Simulation summary

KInMo2O8 (No. 164)
functional: HSE06 hybrid DFT
calculated min. direct gap: 5.807 eV

Sn3Sb2Se6 (No. 162), +2.25% shear strain between [11-20] and [0001]
functional: DFT (PBEsol)
average DOS within approximately ±0.4 eV of the Fermi level: 0.185 states/eV per atom
elastic strain energy: 1.254 meV/atom
τ: 0.655 GPa

Pb2YSbO6 (No. 225), on the lattice of Ba2YSbO6
functional: HSE06 hybrid DFT
mean nearest-neighbour (NN) spacing: 2.207 Å
average distance from the Pb site to its 12 nearest neighbors: 2.977 Å

ScTiCu (No. 65)
functional: r2SCAN meta-GGA
remark: doubtful
enthalpy of formation: -0.03 eV/atom